ZrCu2P2 in P-3m1, No. 164 / PBEsol / atomic volume: 15.0 Å³/atom
Tm3Y2Pt4 in P2_1/c, No. 14 / r2SCAN / atomic volume: 22.3 Å³/atom